The reaction CH3* + H* → CH4(g) (recombinative desorption) at two neighbouring rebonded atoms at a step's foot (Si-CH3 and Ge-H) on 2×1-reconstructed Si(001) with rebonded SB steps, otherwise Cl-terminated (lateral cell area of 4.73 nm²) was studied in HSE06-D3(BJ)//r²SCAN+rVV10 (remark: not checked against measurements), where its energy change of reaction, final state = separated products equals 1.90 eV, its reaction energy to the adsorbed products, before desorption equals 1.67 eV and its product desorption energy equals 0.23 eV.
CCHCHC* dissociation into CHCHC* and C* on Ir(211) was studied in rev-vdW-DF2 (remark: not checked against measurements), where its reaction energy for separately adsorbed reactants and products equals -0.35 eV.